Simulation summary

Ba₂YWO₆ (barium yttrium tungsten oxide) in No. 84 by r²SCAN+U -> sizes of spin moments (with spin-orbit coupling, W) 0.42 μB, net spin moment (with spin-orbit coupling) 0.97 μB per formula unit
Sr₃PbNiO₆ (strontium lead nickel oxide) in No. 167 by r²SCAN+U -> sizes of spin moments (with spin-orbit coupling, Ni) 1.66 μB
Na₃Cu₂IrO₆ (sodium copper iridium oxide) in No. 12 by r²SCAN+U -> sizes of spin moments (with spin-orbit coupling, Cu) 0.68 μB, sizes of spin moments (with spin-orbit coupling, Ir) 0.72 μB
cubic GdNiSb by r2SCAN meta-GGA -> sizes of spin moments (with spin-orbit coupling, Gd) 7.00 μB
Cs₂Ac₂PuO₆ (cesium actinium plutonium oxide) in No. 12 by r2SCAN meta-GGA -> sizes of spin moments (with spin-orbit coupling, Pu) 3.39 μB, net spin moment (with spin-orbit coupling) 3.86 μB per formula unit
CePt₂In intermetallic in No. 194 by r2SCAN meta-GGA -> sizes of spin moments (with spin-orbit coupling, Ce) 0.73 μB, net spin moment (with spin-orbit coupling) 0.79 μB per formula unit
CrFeIr₂ intermetallic in No. 47 by r2SCAN meta-GGA -> sizes of spin moments (with spin-orbit coupling, Cr) 2.52 μB, sizes of spin moments (with spin-orbit coupling, Fe) 3.10 μB
Cm(H₂PO₂)₃·H₂O in No. 2 by r²SCAN+rVV10 -> sizes of spin moments (with spin-orbit coupling, Cm) 6.30 μB, net spin moment (with spin-orbit coupling) 6.84 μB per formula unit